Simulation summary

Y3C2Br (space group P-3m1), +1.5% biaxial strain in the (0001) plane, other dimensions held / PET-OMat-S (machine-learned potential) / elastic strain energy: 5.849 meV/atom / average in-plane stress (tensile positive): 3.104 GPa
Pb2TiSnO6 (space group No. 107), +2% axial strain in the [100] direction / SevenNet-l3i5 (machine-learned potential) / elastic strain energy: 3.103 meV/atom / longitudinal stress in uniaxial tension (+) or compression (−): 3.704 GPa
HfZrGeSiO8 (space group I-4), -2.4% uniaxial strain along [001] / PET-MAD-S 1.6 (machine-learned potential) / elastic strain energy: 5.152 meV/atom / longitudinal stress in uniaxial tension (+) or compression (−): -7.031 GPa
NbTi2Si6 (space group No. 21), -1.5% axial strain in the [010] direction / PET-OMAD-S (machine-learned potential) / elastic strain energy: 2.700 meV/atom / longitudinal stress in uniaxial tension (+) or compression (−): -4.186 GPa
CoNi2Cu (space group No. 160), +2.4% axial strain in the [11-20] direction / EAM (force field) / elastic strain energy: 3.577 meV/atom / longitudinal stress in uniaxial tension (+) or compression (−): 4.020 GPa
InBAlN3 (space group No. 4), -1.2% axial strain in the [010] direction / DFT-PBEsol / elastic strain energy: 1.436 meV/atom / longitudinal stress in uniaxial tension (+) or compression (−): -3.644 GPa
W3Se5S, two-dimensional (2D) nanosheet, ε_biax = +0.5% in plane / Stillinger-Weber (force field) / elastic strain energy: 0.729 meV/atom / average in-plane stress σ2D (+ tensile, − compressive): 0.754 N/m
LaLuO3 (space group No. 62), [010] axis strained by +3%, remaining dimensions unchanged / DFT-PBE / elastic strain energy: 7.334 meV/atom / longitudinal stress in uniaxial tension (+) or compression (−): 5.403 GPa
Ru3IrO8 (space group No. 65), (010) biaxial strain, ε = -2% / GFN1-xTB (tight binding) / elastic strain energy: 8.518 meV/atom / average in-plane stress (tensile positive): -6.151 GPa
Cd3HgTe4 (space group P-43m), +2% biaxial strain in the (001) plane / PET-OMat-S+D3(BJ) (machine-learned potential) / elastic strain energy: 2.700 meV/atom / average in-plane stress (tensile positive): 0.674 GPa
SnSiGeO6 (space group P1), -3% biaxial strain in the (001) plane / DFT-PBE / elastic strain energy: 4.986 meV/atom / average in-plane stress (tensile positive): -1.816 GPa
Ba2TiSnO6 (space group No. 123), (110) biaxial strain, ε = -0.75% / rigid-ion Morse (force field) / elastic strain energy: 1.570 meV/atom / average in-plane stress (tensile positive): -2.525 GPa
cubic perovskite CsCdF3 (space group No. 221), +2.4% axial strain in the [001] direction / DFT-PBE / elastic strain energy: 2.235 meV/atom / longitudinal stress in uniaxial tension (+) or compression (−): 1.495 GPa
Ti2ZrMoSi4 (space group No. 6), +3.6% axial strain in the [100] direction / MACE-MPA-0 (machine-learned potential) / elastic strain energy: 13.77 meV/atom / longitudinal stress in uniaxial tension (+) or compression (−): 7.871 GPa
wurtzite HgTe, (11-20) biaxial strain, ε = -1.2% / Stillinger-Weber (force field) / elastic strain energy: 1.877 meV/atom / average in-plane stress (tensile positive): -0.740 GPa
Hf2VN3 (space group No. 10), (001) biaxial strain, ε = -1.2% / MACE-MPA-0 (machine-learned potential) / elastic strain energy: 3.956 meV/atom / average in-plane stress (tensile positive): -4.861 GPa
YScN2 (space group C2/m), -0.8% uniaxial strain along [100] / PW91 / elastic strain energy: 0.858 meV/atom / longitudinal stress in uniaxial tension (+) or compression (−): -2.592 GPa
Cd3ZnSSe3 (space group Pm), +0.8% biaxial strain in the (001) plane / Stillinger-Weber (force field) / elastic strain energy: 1.163 meV/atom / average in-plane stress (tensile positive): 0.913 GPa
Hf2RuNi (space group P4/mmm), -1% biaxial strain in the (001) plane / PET-OMAD-S (machine-learned potential) / elastic strain energy: 2.581 meV/atom / average in-plane stress (tensile positive): -2.639 GPa
ordered InP0.75Sb0.25 (space group No. 38), +2.4% axial strain in the [010] direction / DFT (LDA) / elastic strain energy: 3.792 meV/atom / longitudinal stress in uniaxial tension (+) or compression (−): 1.862 GPa
PbSrTi2O6 (space group No. 99), [110] axis strained by +3%, remaining dimensions unchanged / PET-OMAD-S+D3(BJ) (machine-learned potential) / elastic strain energy: 10.11 meV/atom / longitudinal stress in uniaxial tension (+) or compression (−): 8.899 GPa
Ga4PBi2Sb (space group No. 121), +3% axial strain in the [001] direction / DFT-PBEsol / elastic strain energy: 4.032 meV/atom / longitudinal stress in uniaxial tension (+) or compression (−): 1.655 GPa
HgZnSTe (space group No. 25), (001) biaxial strain, ε = +1.6% / Stillinger-Weber (force field) / elastic strain energy: 2.918 meV/atom / average in-plane stress (tensile positive): 1.102 GPa
ScTaO4 (space group Pc), -1% biaxial strain in the (010) plane / SevenNet-0 (machine-learned potential) / elastic strain energy: 1.373 meV/atom / average in-plane stress (tensile positive): -2.029 GPa
Cd3B2Sn3C2 (space group P-6m2), +0.8% biaxial strain in the (0001) plane / SevenNet-l3i5 (machine-learned potential) / elastic strain energy: 1.073 meV/atom / average in-plane stress (tensile positive): 1.165 GPa
Zn3In2S6 (space group No. 156), [1-100] axis strained by +2.25%, remaining dimensions unchanged / r2SCAN+D3(BJ) / elastic strain energy: 3.592 meV/atom / longitudinal stress in uniaxial tension (+) or compression (−): 2.458 GPa
WO3 (space group P4/nmm), +0.75% uniaxial strain along [001] / PW91 / elastic strain energy: 0.168 meV/atom / longitudinal stress in uniaxial tension (+) or compression (−): 0.742 GPa
Co2Ag2Al3 (space group Cm), -2% uniaxial strain along [001] / PET-OMat-S (machine-learned potential) / elastic strain energy: 1.671 meV/atom / longitudinal stress in uniaxial tension (+) or compression (−): -1.921 GPa
Cs6OCl4 (space group R-3c), -1.6% uniaxial strain along [11-20] / PET-OMAD-S (machine-learned potential) / elastic strain energy: 0.493 meV/atom / longitudinal stress in uniaxial tension (+) or compression (−): -0.268 GPa
orthorhombic BaH2, -2.4% axial strain in the [100] direction / DFT-PBEsol / elastic strain energy: 1.020 meV/atom / longitudinal stress in uniaxial tension (+) or compression (−): -0.619 GPa
ZnNi2O4 (space group Fd-3m), +2.4% biaxial strain in the (111) plane / MACE-MPA-0 (machine-learned potential) / elastic strain energy: 10.62 meV/atom / average in-plane stress (tensile positive): 6.902 GPa
TiBiFe2O6 (space group No. 146), (11-20) biaxial strain, ε = -2% / CHGNet 0.3.0 (machine-learned potential) / elastic strain energy: 4.673 meV/atom / average in-plane stress (tensile positive): -2.982 GPa